DFT results

r2SCAN+rVV10 run on LiPoTl (Pnma) finished: calculated VBM–CBM gap = 0.97 eV
r2SCAN+D4 run on AsF10NS2 (P1) finished: calculated VBM–CBM gap = 5.15 eV
GW (G₀W₀@r2SCAN) run on Cl4ITl (C2/c), start: r²SCAN finished: calculated VBM–CBM gap = 3.07 eV
DFT-PBE run on WNiBe intermetallic (Pnma) finished: calculated VBM–CBM gap = 0.00 eV
r2SCAN+U run on KMn4PCl6 (F-43m) finished: calculated VBM–CBM gap = 2.93 eV
hybrid DFT (HSE06) run on potassium hafnium iodide K2HfI6 (I4/m) finished: calculated VBM–CBM gap = 3.05 eV
hybrid DFT (HSE06) run on Rb3InSn4 intermetallic (Cmcm) finished: calculated VBM–CBM gap = 0.98 eV
DFT (r2SCAN) run on AgMnO6Se2 (P-1) finished: calculated VBM–CBM gap = 1.24 eV
DFT (r2SCAN) run on Zn3PtS4 (Pm-3m) finished: calculated VBM–CBM gap = 0.00 eV
hybrid DFT (HSE06) run on AgSrF4 (I4/mcm) finished: calculated VBM–CBM gap = 3.16 eV
DFT (LDA) run on N3PSi (Cc) finished: calculated VBM–CBM gap = 4.27 eV
DFT (r2SCAN) run on YFe2Co intermetallic (R-3m) finished: calculated VBM–CBM gap = 0.00 eV